{"formula": "ordered Rb0.5Na2.5As", "sg": "No. 71", "case": "neutral vacant As site (Va_As), relative to the pure elements, supercell of 32 atoms", "xc": "PET-OMat-S (machine-learned potential)", "defect formation energy [eV]": 1.88}
{"formula": "Pd-Al compound Pd3Al", "sg": "No. 140", "case": "(101)-oriented surface, film thickness 8.9 Å", "xc": "r²SCAN", "γ_surf [J/m^2]": 1.55}
{"formula": "Ag2SnSTe2", "sg": "Cmc21", "case": "(100) surface, 6.6 Å film", "xc": "r2SCAN+D3(BJ)", "E_vac − E_VBM [eV]": 5.47}
{"formula": "Sc4NiCu2Ga", "sg": "R-3m", "case": "(11-20) surface, 9.1 Å film", "xc": "r²SCAN", "WF [eV]": 3.61}
{"formula": "Tl2PtCl6 (thallium platinum chloride)", "sg": "No. 225", "case": "(111)-oriented surface, film thickness 22.4 Å", "xc": "HSE12s", "computed lowest direct band-gap energy E_dir [eV]": 3.172}
{"formula": "zinc-blende BeSe", "sg": "F-43m", "case": "I substituting for Se, 1 in 27", "xc": "DFT-LDA", "remark": "doubtful: it includes the strain energy of another functional's geometry", "substitution energy [eV]": 2.34}
{"formula": "CuHg2GaSe4 (copper mercury gallium selenide)", "sg": "No. 121", "case": "neutral Cu-on-Ga antisite defect (Cu_Ga), relative to the pure elements, supercell of 32 atoms", "xc": "DFT-LDA", "remark": "doubtful: it includes the strain energy of another functional's geometry", "defect formation energy [eV]": 2.01}
{"formula": "CaGeO3 perovskite", "sg": "No. 62", "case": "Pb incorporated on the Ge sublattice (Pb_Ge), 1 out of 8", "xc": "r2SCAN+rVV10", "substitution energy [eV]": 3.70}